| crystal | symmetry | case | method | remark | specific surface energy [J m⁻²] |
|---|---|---|---|---|---|
| Li2MgF4 | P4_122 | (100) slab | r2SCAN+rVV10 | - | 0.74 |
| VRh4Pt4 | I4/mmm | (411) slab | r2SCAN meta-GGA | - | 2.30 |
| YRh2Si | P63/mmc | (10-10) surface | r2SCAN meta-GGA | - | 1.93 |
| Li2In2SiS6 | Cc | (111) slab | r2SCAN+rVV10 | - | 0.54 |
| Zr2Sb | I4/mmm | (116) slab | r2SCAN meta-GGA | - | 1.47 |
| Ni2GaAl2 | P-3m1 | (02-21) slab, no spin | DFT (PBEsol) | - | 1.84 |
| 6H-BaFeO3 | P63/mmc | (10-12) surface | r2SCAN meta-GGA | - | 1.07 |
| KMnCl3 | Pnma | (012) surface | r2SCAN+rVV10 | - | 0.39 |
| Er2CuGe4O12 | P-1 | (110) slab | r2SCAN meta-GGA | - | 0.85 |
| perovskite-type PrRh3B | - | (211) slab | r2SCAN meta-GGA | - | 2.10 |
| Lu4Hf3O12 | P-1 | (112) slab | r2SCAN meta-GGA | - | 1.03 |
| CuCd2GaSe4 | I-42m | (001) slab | r2SCAN meta-GGA | - | 0.54 |
| SrPd3O6 | Cmmm | (021) slab | r2SCAN meta-GGA | - | 0.84 |
| Ba2NdAlO5 | P21 | (10-1) surface | r2SCAN+rVV10 | - | 1.04 |
| Mg3In2S6 | R3 | (11-20) surface | r2SCAN meta-GGA | - | 0.54 |
| SrZrTeO6 | P312 | (0001) slab | r2SCAN meta-GGA | may be polar | 1.89 |
| MgZnTe2 | P-4m2 | (112) surface | r2SCAN meta-GGA | - | 0.34 |
| ZnTi3N2 | P6_3/mmc | (20-23) slab | r2SCAN meta-GGA | - | 1.98 |
| ilmenite-type CuVO3 | R-3 | (10-17) surface | r2SCAN meta-GGA | - | 0.62 |
| calcite-type cadmium carbonate | - | (10-17) slab | r2SCAN+rVV10 | - | 0.79 |
| CaAuIn2 | Cmcm | (021) slab | r2SCAN meta-GGA | - | 0.78 |
| Mg2Zr5O12 | P-1 | (2-10) slab | r2SCAN+rVV10 | - | 1.41 |
| Li2CdSnSe4 | Pmn2_1 | (010) slab | r2SCAN+rVV10 | - | 0.29 |
| BaSbO2Br | Cmcm | (131) slab | r2SCAN+rVV10 | - | 0.55 |